Simulation summary

We ran r²SCAN on an O atom (bonded to 1 In, 2 Ga and 1 Zn; 2.75 Å from the defect) at an O vacancy holding one H (charge -1; as H on metal; the missing O was bonded to 2 In, 1 Ga and 1 Zn; nearest metals In at 2.1 Å, Zn at 2.1 Å, Ga at 2.3 Å, In at 2.9 Å and Ga at 3.4 Å) in amorphous In-Ga-Zn oxide (In:Ga:Zn = 2:3:1) (remark: such values missed their lab check; a learned potential made the glass; it may ionize in a larger cell; metals trap two of the electrons, and in HSE06 such forms are almost never as stable as charge +1) and found that its ¹⁷O C_Q is 1.45 MHz and its quadrupolar asymmetry is 0.17.
We ran HSE on As-site Ga near the Al2O3/GaAs(001) interface with arsenic-terminated GaAs (1.5 Å into the GaAs from interface 2, the lower As-terminated (001) face of GaAs against Al2O3, at a site bonded to 1 Al + 1 As + 2 Ga) (remark: one site in one model; includes a wider rearrangement of the stack; not converged with the cell's size; this method missed its lab check; includes rebonding) and found that its total mass-weighted displacement, +2/0 is 24.0 amu^½ Å.
We ran r²SCAN on Ca at the Ga position complexed with a Be interstitial (Ca_Ga–Be_i) in wurtzite GaN (P6_3mc, No. 186) (charge +1, C1 but nearly Cs symmetry, local vibrational mode: the 2nd highest of 9 found about its light atoms) (remark: further local modes may be missing) and found that its harmonic vibrational frequency is 825 cm⁻¹.
When Sc on Zr's site in monoclinic ZrO2 (P21/c) (charge 0, spin 1/2, about C1 symmetry, nucleus: Zr with 7 O at 2.05 to 2.26 Å, 2.26 Å from the atom with the most spin) is calculated with DD-PBE0 on HSE06 geometries (remark: a lower, rearranged state exists; the isotropic part lacks core polarization), the axial hyperfine parameter b of ⁹¹Zr (defined by A∥ = a + 2b) is 0.48 MHz.
We ran PBEsol ΔSCF on r2SCAN+rVV10 geometries on a surface O atom (bonded to 2 Hf, and to Si of the adsorbate; 0.1 Å above the adsorbate-free surface's top heavy atom) beside reacted SiMe3(NHSiMe3) (split into C3H10NSi (on Hf) and C3H9Si (on O)) on clean (001) face of HfO2 in the monoclinic phase (coverage 0.95 per nm²) (remark: its lab check passed, but had no case like this; the surface is metastable, as it has a lower form; other products may be lower) and found that its O 1s binding energy (referenced to the vacuum level of the adsorbate-free surface, calibrated to one measured line) is 536.96 eV and its O 1s chemical shift referenced to the substrate's own O 1s line is 0.78 eV.
When the reaction O-Zr(NMe2)3* + OH → O-Zr(NMe2)2(OH)* + NMe2 (ligand's substitution by a radical; following O-H* + Zr(NMe2)4 → O-Zr(NMe2)3* + HNMe2; the grafted Zr is bonded to one O and one OH of the surface) on SiO2(101) surface (α-cristobalite) bearing 4.9 OH/nm² as single silanols (1.63 nm² cell) is calculated with ωB97M-V//r2SCAN+rVV10 (remark: not checked against measurements; the starting surface has a lower form), the reaction energy from separated reactants to separated products is -1.66 eV.
When P at the Si position complexed with a missing O atom (P_Si–V_O) in zircon-type ZrSiO4 (in its lowest form at each charge) is calculated with HSE (remark: not checked against measurements), the lowest principal value of the force dipole tensor at defect charge q = +1, Fermi level at the top of the valence band (positive when it dilates the crystal) is -9.6 eV, the elastic dipole P_mid (intermediate eigenvalue, positive for outward expansion of the crystal), charge +1, EF = VBM is -5.4 eV and the P1 in the +1 charge state for EF = Ev (elastic dipole principal values ordered P1 ≥ P2 ≥ P3, positive for dilatation of the crystal) is -3.0 eV.
We ran PBEsol on HSE06 geometries on Al at the La position complexed with a H interstitial (Al_La–H_i) in A-La2O3 (charge 0, spin 1/2, about C1 symmetry, nucleus: La with 7 O at 2.33 to 2.92 Å, 3.74 Å from the atom with the most spin) (remark: this charge is never the stable one; the cell is far too small for this state) and found that its spin-up minus spin-down electron count in the atom's Voronoi cell is 0.104 electrons.
When an O atom (neighbours Zn at 2.07 Å (which has 4 O), In at 2.12 Å (6 O), In at 2.15 Å (6 O), In at 2.17 Å (5 O)) in amorphous InGaZnO4 generated with a cooling rate of 270 K/ps (defect-free, quenched sample 5, 1 eV broadening, energy scale calibrated to ZnO's measured peak) is calculated with r2SCAN with half a core hole (remark: such values missed their lab check; a learned potential made the glass), the X-ray absorption onset E_onset at the O K edge (0.25 Mb criterion) is 531.63 eV, the spectral centroid Ec of the oxygen K-edge absorption in the range 528 to 548 eV is 538.47 eV, the E_peak (O K-edge XAS, peak 1 of 3) is 533.7 eV, the E_peak (O K-edge XAS, 2nd of 3 peaks) is 535.2 eV and the O K-edge XANES peak position (peak 3 of 3) is 539.8 eV.
When an O atom (bonded to 2 In and 1 Zn; 2.91 Å from the defect) at an O vacancy holding two H (charge 0; as two H on metals; the missing O was bonded to 2 In, 1 Ga and 1 Zn; nearest metals Zn at 2.1 Å, Ga at 2.1 Å, In at 2.2 Å, In at 2.3 Å and In at 3.4 Å) in amorphous indium gallium zinc oxide with an atomic ratio of In:Ga:Zn = 5:1:3 is calculated with r²SCAN (remark: such values missed their lab check; a learned potential made the glass), the ¹⁷O C_Q is 4.90 MHz and the quadrupolar asymmetry is 0.61.
We ran DD-PBE0 on HSE06 geometries on Al on Si's site next to B on Si's site in Si2N2O (Cmc21) (charge -1, spin 1/2, about C1 symmetry, nucleus: Si with 1 O at 1.62 Å and 3 N at 1.70 to 1.77 Å, 1.77 Å from the atom with the most spin) and found that its spin-up minus spin-down electron count in the atom's Voronoi cell is 0.004 electrons.
When Li on Ga's site next to S on O's site in beta-Ga2O3 (C2/m) (charge 0, on the Ga site with 4 O at 1.84 to 1.87 Å and the O site with 3 Ga at 1.84 to 1.94 Å) is calculated with r²SCAN, the mean QTAIM charge q(O) of 2 atoms 3.3 Å from the centre of the defect is -1.31 e, the Bader charge on a single Ga atom at 3.4 Å from the defect centre is 1.88 e, the Bader charge on a single O atom at 3.4 Å from the defect centre is -1.31 e, the Bader charge on a single O atom at 3.5 Å from the defect centre is -1.31 e, the mean QTAIM charge q(Ga) of 2 atoms 3.5 Å from the centre of the defect is 1.97 e and the Bader charge on a single O atom at 3.6 Å from the defect centre is -1.30 e.
We ran optB86b-vdW on r2SCAN geometries on Zr diffusing by the vacancy mechanism in MoN (Pnma, No. 62) (on Mo's site, paired with a vacancy of Mo, axes b < c < a) (remark: not checked against measurements; the perfect host can distort, which makes this less sure; a structure wasn't relaxed in its final electronic state) and found that its binding energy of the solute–vacancy pair (positive values mean binding) is 0.49 eV.
We ran rev-vdW-DF2 on the band of the antisymmetric Al-N stretch of NH bonded to three Al (7 modes per cell) on AlN(10-10), with one F on each top Al and one H on each top N (0.9 nm² cell) and found that its d_avg of the bonds involved in the stretching mode is 1.893 Å.
We ran r2SCAN ΔSCF on an In atom (neighbours O at 2.13, 2.15, 2.17, 2.24, 2.31, 2.37 and 2.59 Å; nearest metal Ga at 3.00 Å) in amorphous indium gallium zinc oxide with an atomic ratio of In:Ga:Zn = 1:2:1 (defect-free, quenched sample 5) (remark: not checked against measurements; a learned potential made the glass) and found that its In 3d chemical shift in binding energy, referenced to the average of all In sites in the defect-free film is -0.14 eV.
When Mg-substituted GaAlAs2 (P-4m2, 12.5% of the Al sublattice, dopant concentration 1.4×10²¹ cm⁻³) (ordered alloy, periodic array of neutral dopants, at the undoped r2SCAN lattice, no spin-orbit coupling) is calculated with LAK on r2SCAN geometries (remark: not checked against measurements), the EV(doped) − EV(undoped) with the host cores aligned is 0.117 eV, the spectral weight retained by the valence band edge is 95 %, the Mg character of the VBM is 0.9 %, the shift of the conduction band minimum on doping, referenced to the host atomic cores is 0.070 eV, the unfolded spectral weight of the conduction band minimum is 98 % and the Mg contribution to the conduction band minimum is 0.2 %.
When Fe diffusing by the vacancy mechanism in NbSi2 (P6_222, No. 180) (on Nb's site, paired with a vacancy of Nb) is calculated with PBEsol on r2SCAN geometries, the local magnetic moment on Fe in the transition state is 0 μB.
We ran HSE on Ti at the Ge position (Ti_Ge) in ordered GeSe0.75S0.25 (P-1, No. 2) (an ordered alloy, on the 2i site with 1 S + 2 Se neighbours at a mean 2.53 Å) (remark: unreliable, as a larger cell changes the relaxation energy greatly; this method missed its lab check on levels) and found that its lattice reorganization energy λ (e⁻ capture, initial q = +1) is 0.19 eV and its ⟨ħω⟩ (e⁻ capture, initial q = +1) is 29 meV.
We ran r2SCAN+rVV10//rev-vdW-DF2 on SiHI2* on Co/Si-terminated CoSi(100) precovered with 20.5 Co*/nm² (1.17 nm² cell) (remark: the same calculation in rev-vdW-DF2 missed its lab check on clean surfaces; the energy of spin polarization is rev-vdW-DF2's; an adsorbed state may be short-lived; the slab's lower magnetic state isn't used) and found that its formation energy (gas-phase references: HI, SiH4, H2) is -4.45 eV.
We ran DD-r2SCAN on Au on Si's site next to Ga on Si's site in diamond cubic Si (Fd-3m) (net spin 1 μB at charge -1 and 0 μB at charge -2) (remark: such values missed their lab check) and found that its full width at half maximum of the emission band at 0 K for hole capture at charge -2 is 0.11 eV.
We ran r2SCAN+rVV10 on one Cl2 molecule in amorphous GeS2 (at one cell's bottleneck, in a ring of 9 Ge and 9 S atoms, centred 2.16 Å from the nearest atom of the undisturbed glass, closest contact Cl to S 3.08 Å) (remark: not checked against measurements; a learned potential made the glass; for the intact gas, which may also react with the glass; one of the path's saddles is unconfirmed, so the barrier may be too low) and found that its percolation barrier for permeation through the glass, measured from the free gas is 0.23 eV, its diffusion energy barrier ΔE_diff (top of the easiest pathway through the glass, with the lowest-energy site as zero) is 0.94 eV and its zero-point energy (ZPE) correction to the energy barrier for permeation is 0.02 eV.
When IrF6 adsorbed on O-precovered Ir(111) with 7.8 O atoms per nm² (1.03 nm² cell) is calculated with optB88-vdW//rev-vdW-DF2 (remark: the same calculation in rev-vdW-DF2 missed its lab check on clean surfaces), the Ead (negative = bound) is -1.71 eV and the change in adsorption energy relative to the clean surface (positive = weaker binding) is 0.81 eV.
When a Ni interstitial (Ni_i) in cubic Y2O3 is calculated with r2SCAN with HSE06 band edges (remark: a lower state may be missing; such peaks were too low in GaN), the emission peak energy for radiative electron capture in charge state +2 is 1.43 eV.
We ran LAK on r2SCAN geometries on an H atom (neighbours Ga at 1.57 Å (which has 3 O), In at 2.07 Å (5 O); nearest O at 2.52 and 2.52 Å) at interstitial H (charge -1; as H on metal; nearest metals Ga at 1.6 Å, In at 2.1 Å, In at 2.6 Å, In at 3.2 Å and In at 3.5 Å) in a-In-Ga-O (cation ratio In:Ga = 2:1) (remark: such values missed their lab check, which had only other elements; a learned potential made the glass; usually not the lowest form at this charge) and found that its ²H quadrupolar coupling constant (C_Q) is 0.085 MHz and its quadrupolar asymmetry is 0.19.
We ran r2SCAN+rVV10 on the band of the twist of CH2 bonded to C and three Ru (mixed with the rock of CH3 bonded to C; 2 modes per cell) at the reacting site after the step ZnEt* → Zn* + Et* (earlier: ZnEt2 dissociates at its bond to Et) on uncovered (0001) face of ruthenium (1.0 nm² cell) (remark: the product may have lower forms) and found that its fraction of the band's vibrational character from the assigned motion is 76 %.
We ran r2SCAN+rVV10 on the band of the wag of SH2 bonded to Zn (the lower in wavenumber of 2 such; 2 modes per cell) at the reacting site before the step S-H* + SiMe3(NMe2) → S-SiMe3* + HNMe2 on zinc-blende ZnS(110) with 1 ML of H2S (one per surface Zn), one-third dissociated into SH and H (1.2 nm² cell) and found that its harmonic wavenumber of the lowest mode in the band is 520 cm⁻¹ and its harmonic wave number of the uppermost mode in the band is 526 cm⁻¹.
We ran r2SCAN+rVV10 on Ba,Ta:Hf0.5Zr0.5O2, orthorhombic Pbcn, 3.12% Ba + 6.25% Ta on cation sites (stress-free, one quasi-random Zr15Hf14Ta2BaO64 cell) (remark: not checked against measurements) and found that its shortest edge length of the pseudo-cubic unit cell is 4.968 Å, its intermediate pseudocubic lattice parameter is 5.211 Å and its longest pseudocubic lattice parameter is 5.699 Å.
We ran ωB97M-V/SMD//B3LYP-D4 on the reaction of SiH2F(SiH3) with HOCl in water to give HCl and SiH2F(OSiH3) (undissociated molecules at 1 mol/L in pure water, no explicit solvent) (remark: checked against only a few measurements) and found that its ΔG_rxn at 25 °C is -451.0 kJ mol⁻¹ and its change in electronic energy on reaction is -458.4 kJ mol⁻¹.
We ran DD-PBE0 on interstitial oxygen in amorphous indium gallium oxide (In:Ga = 1:1) (at a site where it rests at charge 0 as a peroxide ion, with O bonded to Ga at 1.91 Å, In at 2.38 Å, and O bonded to In at 2.12 Å, In at 2.13 Å) (remark: a learned potential made the glass; not checked against measurements, and a related check on crystals missed; a single hole may be bound too weakly; one site in one model) and found that its trap depth Ec − Et (0/1-) is 0.68 eV, its trap depth Ec − Et (1-/2-) is 1.52 eV, its acceptor ionization energy (0/1-) is 2.81 eV and its trap level Et − Ev (1-/2-) is 1.97 eV.
We ran harmonic transition-state theory on RPBE//rev-vdW-DF2 on the reaction Hf(NH)I3* + H* → Hf(NH)I2* + HI* on Hf/N-terminated HfN(100) (remark: freeing the products takes more than this barrier; a reactant or product has no intact minimum) and found that its log₁₀(k1/s⁻¹), forward step, per site with θ = 1 for each adsorbed reactant, T = 200 °C is -18.0, its log₁₀(k1/s⁻¹), forward step, per site with θ = 1 for each adsorbed reactant, T = 300 °C is -12.6 and its log₁₀(k1/s⁻¹), forward step, per site with θ = 1 for each adsorbed reactant, T = 400 °C is -8.7.
We ran HSE06 ΔSCF on r2SCAN+rVV10 geometries on a surface Zn atom (bonded to 4 O; 1.3 Å below the adsorbate-free surface's top heavy atom) beside the adsorbed product of the step OH* + H2O2 → OOH* + H2O on hydroxylated (0001) slab of wurtzite ZnO (bridging OH: 5.6 nm⁻²) (coverage 0.92 per nm²) (remark: the slab has an unscreened polarization field; the slab's own field lowers the top's lines by roughly 0.2 eV against the substrate's; its calibration, in a metal, may not carry over; the product may have lower forms) and found that its Zn 2p3/2 binding energy (referenced to the vacuum level of the adsorbate-free surface, calibrated to one measured line) is 1024.84 eV.
We ran RPBE on Ga impurity at the Sigma 3 (111) symmetric tilt boundary about [1-10] in bcc Mo (one solute atom per 0.69 nm²) (remark: the same calculation in r2SCAN missed its lab check) and found that its E_seg,min (from a bulk Mo substitutional site, negative if bound) is -0.47 eV.